Calculated properties

formula; symmetry; system; method; remark; isotropic ¹²¹Sb hyperfine coupling a [MHz]; axial ¹²¹Sb hyperfine coupling b (A∥ = a + 2b) [MHz]
corundum (Al2O3); -; substitutional Sb impurity at the Al site (SbAl), charge -3, spin 1/2, about C1 symmetry, nucleus: Sb with 3 O at 2.12 to 2.34 Å, part of the defect and with the most spin; r2SCAN on HSE06 geometries; "this charge is never the stable one; the isotropic part lacks core polarization; in a test radical the isotropic part was over 25% off the all-electron value"; -527; 452
diamond cubic Si; Fd-3m; Sb on Si's site next to interstitial N, charge +1, spin 1/2, about Cs symmetry, nucleus: Sb with 4 Si at 2.57 to 2.67 Å, part of the defect, 3.32 Å from the atom with the most spin; DD-PBE0 on HSE06 geometries; "sensitive to the k-mesh; the isotropic part lacks core polarization"; 713; -24.4